First-principles data

DFT-PBEsol run on HfZrMo2Si2 (Pmc21), +1.6% biaxial strain in the (001) plane finished: density of states within about 0.4 eV of the Fermi energy = 0.479 states/eV per atom, elastic strain energy = 8.291 meV/atom, mean biaxial stress (tension positive) = 5.112 GPa
DFT-PBEsol run on GeSSe (Cc) finished: relative energy vs. I212121 ordering = -0.238 meV/atom